{"compound": "CH3C(CH2)(O)C(CH2)CH2(ads) → CH3C(CH2)(O)C(CH)CH2(ads) + H(ads) on the Ru(10-11) surface", "method": "rev-vdW-DF2", "remark": "this method missed its lab check", "activation energy from the adsorbed reactant [eV]": 0.49}
{"compound": "carbon-depositing step CH2CH(C)O* → CH2CHO* + C* on the (321) face of molybdenum", "method": "RPBE//rev-vdW-DF2", "activation energy from the adsorbed reactant [eV]": 0.48}